First-principles data

According to r²SCAN, Mo₇Ti(312) [P4/mmm] has a vacuum work function of 4.0 eV.
According to r²SCAN, TiSi2-type Ge₂Ti(010) has a vacuum work function of 4.6 eV.
At the r²SCAN level, Fe₂Pt(001) [I4₁/amd] shows a vacuum work function of 4.6 eV.
At the r²SCAN level, the (105) surface of Hf2TiN [Immm] shows a vacuum work function of 3.3 eV.